Calculated properties

r2SCAN gives NiSnF₆ (R3̄, no. 148) (-3% uniaxial strain along [0001]) (remark: without LO-TO splitting) a highest-frequency Γ mode without LO–TO splitting of 618 cm-1.
EAM (force field) gives W₂Co₃Al (Cmmm, no. 65) (-3.6% biaxial strain in the (001) plane) (remark: doubtful: it relaxed to a cell whose proportions differ from the given one's by over 8%; without LO-TO splitting) a highest-frequency Γ mode without LO–TO splitting of 322 cm-1.
rVV10 gives C₂HgN₂Te₂ (P2₁/c, no. 14) (remark: without LO-TO splitting) a highest-frequency Γ mode without LO–TO splitting of 2103 cm-1.
r2SCAN gives CsKLi₂ZrTe₄ (P2, no. 3) (on the lattice of CsKLi2ZrSe4) (remark: without LO-TO splitting) a highest-frequency Γ mode without LO–TO splitting of 437 cm-1.
r2SCAN gives BaIrRhO₆ (P312, no. 149) (-0.5% uniaxial strain along [0001]) (remark: without LO-TO splitting) a highest-frequency Γ mode without LO–TO splitting of 697 cm-1.
PBEsol gives CuRh2Pt (I4/mmm) (remark: without LO-TO splitting) a highest-frequency Γ mode without LO–TO splitting of 243 cm-1.
PBEsol gives BaSrW₂O₈ (I4̄m2, no. 119) (remark: without LO-TO splitting) a highest-frequency Γ mode without LO–TO splitting of 954 cm-1.
PBEsol gives KMnSe₂ (I4̄m2, no. 119) (remark: without LO-TO splitting) a highest-frequency Γ mode without LO–TO splitting of 262 cm-1.
PBEsol predicts that Rb₃YBr₆ (R3̄, no. 148) (remark: without LO-TO splitting) has a highest-frequency Γ mode without LO–TO splitting of 187 cm-1.
PET-OMat-S (machine-learned potential) gives Ni₂CuGa₃ (P3̄m1, no. 164) (remark: without LO-TO splitting) a highest-frequency Γ mode without LO–TO splitting of 214 cm-1.
PBEsol predicts that Rb₂Sc₂F₄Br₃Cl (I4mm, no. 107) (-4.5% biaxial strain in the (001) plane, other dimensions held) (remark: without LO-TO splitting) has a highest-frequency Γ mode without LO–TO splitting of 708 cm-1.
PET-OMAD-S (machine-learned potential) predicts that YAg (Cmcm, no. 63) (remark: without LO-TO splitting) has a highest-frequency Γ mode without LO–TO splitting of 153 cm-1.